1. potassium sodium arsenide (K₂NaAs) in P6₃/mmc, hexagonal, gap: G0W0, wavelength: 589, thickness: 500: r²SCAN with spin-orbit coupling, by independent particles and with the shift to G0W0's gap, at long wavelengths long-wavelength refractive index (IPA + SOC) 2.43, independent-particle birefringence in the long-wavelength limit including SOC 0.034
2. ThTe₂I₂ in C2/m, monoclinic, gap: HSE06, wavelength: 589, thickness: 500: r²SCAN with spin-orbit coupling, by independent particles and with the shift to HSE06's gap, at long wavelengths long-wavelength refractive index (IPA + SOC) 2.68, independent-particle birefringence in the long-wavelength limit including SOC 0.688
3. bismuth tungsten oxide in Aea2, orthorhombic, gap: HSE06, wavelength: 589, thickness: 500: r²SCAN with spin-orbit coupling, by independent particles and with the shift to HSE06's gap, at long wavelengths long-wavelength refractive index (IPA + SOC) 2.37, independent-particle birefringence in the long-wavelength limit including SOC 0.039
4. thallium magnesium tin telluride (Tl₂MgSnTe₄) in I4̄2m, tetragonal, gap: HSE06, wavelength: 589, thickness: 500: r²SCAN with spin-orbit coupling, by independent particles and with the shift to HSE06's gap, at long wavelengths long-wavelength refractive index (IPA + SOC) 3.35, independent-particle birefringence in the long-wavelength limit including SOC 0.074